Calculated properties

Compound  Space group  Functional  Bulk modulus [GPa]
BaZn6Si2  P4/mmm  r2SCAN  59
PdInGa  Pnma  r2SCAN  104
monoclinic LaAuS₂  C2/m  r2SCAN+rVV10  43
YSc3Zn4  P4/mmm  r2SCAN  77
monoclinic Sr₂LaGa₁₁O₂₀  Cm  r2SCAN  117
ZrFe2Si2  I4/mmm  r2SCAN  161
orthorhombic ordered Sr₀.₅Ca₂.₅Mg  Immm  r2SCAN  19
tetragonal CoPd₂  I4/mmm  r2SCAN  177
trigonal Mg₂ZnBi₂  P3m1  r2SCAN+rVV10  44
cubic BaTaO₃  Pm3̄m  r2SCAN  196
Co2(OH)3Br  C2/m  r2SCAN+U  62
tetragonal CaHf₂Pd₉  P4/mmm  r2SCAN  154
rhombohedral ordered LaMg₁.₅Zn₀.₅  R3̄m  r2SCAN  41
orthorhombic Cr₃Ir₅  Amm2  r2SCAN  261
tetragonal Pd₄Pt₄Al  I4/mmm  r2SCAN  220
rhombohedral Ca₃SbO₆  R3̄  r2SCAN  106